DFT results

## Ge1 Si3 Sn2 in Cm, no. 8
PBE results
mixing enthalpy with respect to C2/m SnSi2 and C2/m SnGe2: 8.787 meV/atom